DFT results

* CoNiSi4 (C2/m), +1.5% biaxial strain in the (001) plane: PBEsol electronic density of states near the Fermi level (within about 0.4 eV) 0.192 states/eV per atom, strain energy E$_{s}$ 4.681 meV/atom, average in-plane stress (tensile positive) 3.845 GPa
* ZrNbCN (P4mm, No. 99), -3% (001) biaxial strain: PBE electronic density of states near the Fermi level (within about 0.4 eV) 0.355 states/eV per atom, average in-plane stress (tensile positive) -22.43 GPa
* TaRu$_{3}$O$_{8}$ (Cmmm, No. 65): PBEsol electronic density of states near the Fermi level (within about 0.4 eV) 0.572 states/eV per atom
* MoReS$_{4}$ (P$\bar{3}$m1, No. 164), at a pressure of 2 GPa: rev-vdW-DF2 electronic density of states near the Fermi level (within about 0.4 eV) 0.436 states/eV per atom
* Hf$_{2}$Ni$_{3}$Si$_{4}$ (Cmce, No. 64), (001) biaxial strain, ε$_{∥}$ = +3%, ε$_{⊥}$ = 0: PBEsol electronic density of states near the Fermi level (within about 0.4 eV) 0.424 states/eV per atom, strain energy E$_{s}$ 29.62 meV/atom, average in-plane stress (tensile positive) 11.20 GPa
* NbW$_{2}$MoS$_{8}$ (P3m1, No. 156), -0.5% (0001) biaxial strain: rev-vdW-DF2 electronic density of states near the Fermi level (within about 0.4 eV) 0.206 states/eV per atom, strain energy E$_{s}$ 0.885 meV/atom, average in-plane stress (tensile positive) -1.371 GPa
* HfW$_{2}$N$_{3}$ (P2/m, No. 10), constrained to the HfNb$_{2}$N$_{3}$ lattice: SCAN electronic density of states near the Fermi level (within about 0.4 eV) 0.447 states/eV per atom
* NbWMo$_{2}$S$_{8}$ (P$\bar{6}$m2, No. 187), at a pressure of 1 GPa: PBE+D3(BJ) electronic density of states near the Fermi level (within about 0.4 eV) 0.187 states/eV per atom
* Zr2SeTe3 (Pm): r2SCAN+D3(BJ) electronic density of states near the Fermi level (within about 0.4 eV) 0.185 states/eV per atom
* Ge2Sc4Se3Te5 (R3m): LDA electronic density of states near the Fermi level (within about 0.4 eV) 0.234 states/eV per atom
* Sn2Si4C5Ge (P3m1), +2% biaxial strain in the (0001) plane: r2SCAN (remark: doubtful) electronic density of states near the Fermi level (within about 0.4 eV) 0.155 states/eV per atom
* Si$_{7}$Ge$_{3}$Sn$_{4}$ (R3m, No. 160), +3% (10$\bar{1}$0) biaxial strain: PBEsol electronic density of states near the Fermi level (within about 0.4 eV) 0.161 states/eV per atom, strain energy E$_{s}$ 16.85 meV/atom, average in-plane stress (tensile positive) 3.551 GPa
* NiSe$_{2}$ (Pa$\bar{3}$, No. 205), -3% (111) biaxial strain: PBEsol electronic density of states near the Fermi level (within about 0.4 eV) 0.572 states/eV per atom, strain energy E$_{s}$ 18.48 meV/atom, average in-plane stress (tensile positive) -6.096 GPa
* NbWV$_{2}$S$_{8}$ (P$\bar{6}$m2, No. 187), spins antiparallel between neighbouring (0001) planes: PBE+D3(BJ) electronic density of states near the Fermi level (within about 0.4 eV) 0.418 states/eV per atom, maximum site-projected spin moment 0.786 μB, energy relative to the ferromagnetically initialized configuration 1.25 meV per V atom
* TaW$_{3}$S$_{7}$Se (P3m1, No. 156): optB88-vdW electronic density of states near the Fermi level (within about 0.4 eV) 0.177 states/eV per atom
* Ti$_{2}$NbCo$_{4}$Al$_{5}$ (Pm, No. 6), -0.75% (100) biaxial strain: PBEsol electronic density of states near the Fermi level (within about 0.4 eV) 0.781 states/eV per atom, strain energy E$_{s}$ 1.224 meV/atom, average in-plane stress (tensile positive) -2.076 GPa
* CuNiSe2 (P3m1), -1% biaxial strain in the (0001) plane: LDA electronic density of states near the Fermi level (within about 0.4 eV) 0.549 states/eV per atom
* Ti4Si3Ge (C2/m): PBEsol electronic density of states near the Fermi level (within about 0.4 eV) 0.639 states/eV per atom
* Ti$_{3}$Ta$_{3}$Ru$_{4}$Cu$_{2}$ (P$\bar{3}$m1, No. 164): r2SCAN (remark: doubtful: the average over energy may be far from the value at the Fermi level itself, and can even change the other way) electronic density of states near the Fermi level (within about 0.4 eV) 0.509 states/eV per atom
* GeScInTe$_{4}$ (Cmme, No. 67): PW91 electronic density of states near the Fermi level (within about 0.4 eV) 0.396 states/eV per atom
* HfRu$_{2}$IrO$_{8}$ (Pmmm, No. 47), (100) biaxial strain, ε$_{∥}$ = +4.5%, ε$_{⊥}$ = 0: PBE electronic density of states near the Fermi level (within about 0.4 eV) 0.664 states/eV per atom, strain energy E$_{s}$ 61.34 meV/atom, average in-plane stress (tensile positive) 17.38 GPa
* FeBi (Cmcm): rSCAN (remark: not the ground state) electronic density of states near the Fermi level (within about 0.4 eV) 0.763 states/eV per atom, maximum site-projected spin moment 2.602 μB
* HfZr$_{2}$NbO$_{8}$ (Pmm2, No. 25), +2% (001) biaxial strain: rev-vdW-DF2 (remark: doubtful) electronic density of states near the Fermi level (within about 0.4 eV) 0.248 states/eV per atom
* CaCdCo$_{5}$Zn$_{5}$ (P3m1, No. 156): r2SCAN electronic density of states near the Fermi level (within about 0.4 eV) 0.696 states/eV per atom, spin polarisation of the electronic states near the Fermi level -52.83 %, maximum site-projected spin moment 1.840 μB